{"formula": "the gas-phase reaction GaBr3 + H2O → GaBr2(OH) + HBr", "xc": "transition-state theory on r²SCAN-D4//ωB97M-V", "remark": "not checked against measurements; the saddle lies below the separated products; the barrier from the reactants' complex may be much higher", "log10 of the rate per molecule in s⁻¹ under 100 Pa of the co-reactant (200 °C)": -0.1, "log10 of the rate per molecule in s⁻¹ under 100 Pa of the co-reactant (300 °C)": 0.5, "log10 of the rate per molecule in s⁻¹ under 100 Pa of the co-reactant (400 °C)": 0.9}
{"formula": "O* on clean Re(0001)", "case": "coverage of 0.95 nm⁻²", "xc": "RPBE", "remark": "the same calculation in r2SCAN+rVV10 missed its lab check", "adsorption energy (negative if bound) [eV]": -6.18, "adsorption energy (against half a free O2 molecule) [eV]": -3.28}
{"formula": "reaction MoOCl4* + Si* → MoOCl3* + SiCl* on Mo/Si-terminated tetragonal MoSi2(110)", "xc": "harmonic transition-state theory on r²SCAN+rVV10//rev-vdW-DF2", "remark": "the same calculation in rev-vdW-DF2 missed its lab check on barriers; the barrier may be too low, as DFT didn't follow the whole path", "log10 of the forward rate constant in s⁻¹ (200 °C, per site at unit coverages)": 2.9, "log10 of the forward rate constant in s⁻¹ (300 °C, per site at unit coverages)": 4.6, "log10 of the forward rate constant in s⁻¹ (400 °C, per site at unit coverages)": 5.7, "log10 of the backward rate constant in s⁻¹ (300 °C, per site at unit coverages)": 0.3}
{"formula": "amorphous HfO2 with 6.7 OH groups/nm²", "case": "surface Hf atom (bonded to 6 O, and to C of the adsorbate; 1.4 Å below the adsorbate-free surface's top heavy atom) beside intact adsorbed AlMe3, surface coverage 0.84 nm⁻²", "xc": "HSE06 ΔSCF on r²SCAN+rVV10 geometries", "remark": "its lab check passed, but had no case like this; one small patch, and a learned potential made the glass; its calibration, in a metal, may not carry over; a bond of the surface opens; less sure for a transition metal in a compound", "core-level Hf 4f7/2 binding energy (from the vacuum level of the adsorbate-free surface, calibrated to one measured line) [eV]": 21.43}
{"formula": "isolated neutral O–In diatomic system", "case": "lowest state found, head-on (180° c.m. scattering), c.m. energies", "xc": "scalar-relativistic Hartree-Fock", "remark": "not checked against measurements", "distance of closest approach (at 1 eV) [Å]": 1.618, "distance of closest approach (at 3 eV) [Å]": 1.523, "distance of closest approach (at 10 eV) [Å]": 1.357, "distance of closest approach (at 30 eV) [Å]": 1.159, "distance of closest approach (at 100 eV) [Å]": 0.899, "distance of closest approach (at 300 eV) [Å]": 0.674}
{"formula": "isolated neutral Zn–Ta diatomic system", "case": "lowest state found, referenced to the free atoms", "xc": "scalar-relativistic Hartree-Fock", "remark": "not checked against measurements", "interaction energy (0.8 Å apart) [eV]": 429.9, "interaction energy (0.9 Å apart) [eV]": 257.1}
{"formula": "N2 adsorbed on Si-terminated NiSi2(111)", "xc": "r²SCAN+rVV10//rev-vdW-DF2", "remark": "the same calculation in rev-vdW-DF2 missed its lab check", "adsorption energy (negative if bound) [eV]": -0.10, "formation energy (against NH3(g) and H2(g)) [eV]": 1.89}
{"formula": "β-Si3N4(0001) with 6.0 NH2/nm² and 6.0 NH/nm²", "case": "band of the bend of NH bonded to two Si (mixed with the Si-N stretch of NH2 bonded to Si; the 3rd highest in wavenumber of 3 such; one mode per cell) at the reacting site after the step N-H* + SiMe2(NMe2)2 → N-SiMe2(NMe2)* + HNMe2, 1.5 nm² per periodic cell", "xc": "PBEsol", "remark": "not checked against measurements; the product may have lower forms; rough, from few k-points", "infrared intensity (per cell, summed over both in-plane directions) [km/mol]": 75}
{"formula": "H elimination from cyclo[CCH2CH2CHCHCH2CH2CH]* to give cyclo[CCH2CHCHCHCH2CH2CH]* + H* on the Si-terminated (011) face of IrSi (b < a < c)", "xc": "harmonic transition-state theory on rev-vdW-DF2", "remark": "this method missed its lab check on barriers", "log10 of the forward rate constant in s⁻¹ (200 °C)": 11.0, "log10 of the forward rate constant in s⁻¹ (300 °C)": 11.5, "log10 of the forward rate constant in s⁻¹ (400 °C)": 11.9, "log10 of the backward rate constant in s⁻¹ (300 °C, per site at unit coverages)": 10.0}
{"formula": "amorphous In-Ga-Zn-O (In:Ga:Zn = 1:4:1)", "case": "O atom (bonded to 2 Ga and 1 Zn; 3.30 Å from the defect) at an O vacancy holding one H (charge +1; as H on metal; the missing O was bonded to 3 Ga; nearest metals Ga at 1.8 Å, Ga at 2.0 Å, Ga at 2.2 Å, Ga at 3.1 Å and Zn at 3.1 Å)", "xc": "r2SCAN", "remark": "such values missed their lab check; a learned potential made the glass", "quadrupole coupling C_Q of ¹⁷O [MHz]": 5.48, "field-gradient asymmetry η": 0.57}
{"formula": "Al3Ni", "sg": "Pnma", "case": "substitutional Al on the Ni sublattice paired with a single Ni vacancy", "xc": "r2SCAN", "remark": "not checked against measurements", "binding energy (positive if they attract) (Ni vacancy and Al on Ni's site) [eV]": 0.09}
{"formula": "Ca-Hf co-doped h-BN-like GaN (12.5% Ca, 12.5% Hf of cation sites), constrained to be planar", "case": "relaxed lattice parameters and positions (zero stress), one Ga36Ca6Hf6N48 SQS, no configurational averaging", "xc": "r2SCAN", "remark": "not checked against measurements", "lattice constant a [Å]": 3.447, "lattice constant c [Å]": 4.714}
{"formula": "RuSi", "sg": "Pm-3m", "case": "ruthenium vacancy (VRu)", "xc": "PBEsol", "remark": "the same calculation in r2SCAN missed its lab check on diffusion in compounds", "effective formation energy (stoichiometric crystal at 300 °C) [eV]": 0.84}
{"formula": "2H-phase WSe2 (P63/mmc) with 12.5% substitution of Nb for W (dopant density 2.0×10²¹ cm⁻³)", "case": "non-SOC calculation, bulk layered phase, ordered array of charge-neutral dopants, undoped lattice constants from r2SCAN+rVV10", "xc": "LAK on r²SCAN+rVV10 geometries", "remark": "not checked against measurements", "shift of the valence band edge on doping (aligned at the host's cores) [eV]": 0.186, "spectral weight kept by the valence band edge [%]": 95, "share of the valence band edge on Nb [%]": 11, "spin splitting of the valence band edge (minority minus majority) [eV]": 0.038, "shift of the conduction band edge on doping (aligned at the host's cores) [eV]": 0.090, "spectral weight kept by the conduction band edge [%]": 96}
{"formula": "N in place of one Ta atom 3.3 Å below the N-terminated ε-TaN(10-11) surface", "case": "N shifts off the site during geometry optimization", "xc": "BEEF-vdW on rescaled rev-vdW-DF2 geometries", "remark": "the same calculation in rev-vdW-DF2 missed its lab check on pure metals", "substitution energy (N taken from gaseous NH3 minus 3/2 H2, Ta returned to solid Ta) [eV]": 5.70}
{"formula": "RP-phase Sr2TiO4", "case": "(001)-oriented film under +0.5% biaxial strain, space group I4/mmm, axes of the ideal Ruddlesden-Popper cell with a ≤ b", "xc": "LDA", "remark": "the same calculation in r2SCAN+rVV10 missed its lab check; r2SCAN+rVV10 missed a lab check of how strain shifts anatase's soft mode", "soft-mode frequency along a [cm-1]": 124, "soft-mode frequency along b [cm-1]": 124, "soft-mode frequency along c [cm-1]": 224, "soft-mode share of the ionic permittivity along a": 0.80, "soft-mode share of the ionic permittivity along b": 0.80, "soft-mode share of the ionic permittivity along c": 0.31}
{"formula": "adsorbate-free Ir(111)", "case": "C atom (bonded to 3 C and Ru; one of 2 alike) of intact adsorbed Ru(EtCp)2, surface coverage 0.98 nm⁻²", "xc": "r²SCAN on r²SCAN+rVV10 geometries", "remark": "partly dissociated, with a bond stretched by over 18%; at best metastable, as a reacted form is lower", "Bader charge of C (ground state) [e]": -0.06, "range of the initial-state C 1s shifts over the like atoms (highest less lowest) [eV]": 0.09}
{"formula": "dissociation of gaseous GeO(OH)⁺ into Ge(OH) and O⁺", "xc": "ωB97M-V//ωB97X-D3(BJ)", "remark": "not checked against measurements", "dissociation energy at 0 K [eV]": 8.41}
{"formula": "reaction Ru(PhEt)* → Ru(cyclo[C(CHCH3)CHCHCHCHCH])* + H* on Ru(0001)", "case": "PhEt: ethylbenzene", "xc": "harmonic transition-state theory on rev-vdW-DF2", "remark": "this method missed its lab check on barriers", "log10 of the forward rate constant in s⁻¹ (200 °C)": 6.0, "log10 of the forward rate constant in s⁻¹ (300 °C)": 7.2, "log10 of the forward rate constant in s⁻¹ (400 °C)": 8.0, "log10 of the backward rate constant in s⁻¹ (300 °C, per site at unit coverages)": 1.4}
{"formula": "Ge (Fd-3m) doped with 1.56 at.% substitutional B (6.8×10²⁰ cm⁻³)", "case": "periodic dopants in charge state q = 0, undoped lattice parameters from r2SCAN, w/o SOC, CB edge taken as E_c(L)", "xc": "HSE06 on r²SCAN geometries", "remark": "not checked against measurements", "Fermi level below the valence band edge (undoped host with as many holes in rigid bands) [eV]": 0.322, "density of states at the Fermi level (undoped host with as many holes in rigid bands) [per eV per cm³]": 3.4e+21}
{"formula": "a-InGaZnO4 at a low density of 4.75 g/cm³", "case": "O vacancy (charge +1; the missing O was bonded to 2 In and 1 Ga; nearest metals Ga at 1.8 Å, In at 2.3 Å, In at 2.6 Å, Zn at 2.7 Å and Ga at 3.1 Å)", "xc": "HSE06 on r²SCAN geometries", "remark": "not checked against measurements; a learned potential made the glass; this form is never the stable one in HSE06", "standard deviation of the whole ESR pattern from In, Ga and H hyperfine splittings [mT]": 77.5, "standard deviation of the whole ESR pattern from In, Ga and H hyperfine splittings (without the nucleus that adds most) [mT]": 30.4, "participation ratio of the spin (as a share of a cell of about 170 atoms)": 0.035}
{"formula": "gas-phase dissociative ionization e⁻ + Hf(NH2)2(NMe2)2 → Hf(NH2)2(NMe2) + NMe2⁺ + 2 e⁻", "xc": "B2GP-PLYP-D3(BJ)//ωB97X-D3(BJ)", "remark": "not checked against measurements; a ground state's spin is unsure; the ion is taken intact, though it has a lower isomer", "thermochemical threshold energy at 0 K [eV]": 12.95}
{"formula": "the gas-phase dissociative electron attachment e⁻ + Rh(SiH3)(CO)4 → Rh(CO)4⁻ + SiH3", "xc": "r²SCAN-D4//ωB97X-D3(BJ)", "remark": "not checked against measurements", "thermochemical threshold energy at 0 K [eV]": -0.37}
{"formula": "amorphous In-Ga-O with In:Ga = 1:1", "case": "O atom (bonded to 2 In and 1 Ga at 1.86 to 2.11 Å), sample 3, generated by quenching, no defect introduced", "xc": "r2SCAN", "remark": "such values missed their lab check; a learned potential made the glass", "quadrupole coupling C_Q of ¹⁷O [MHz]": 5.60, "field-gradient asymmetry η": 0.38}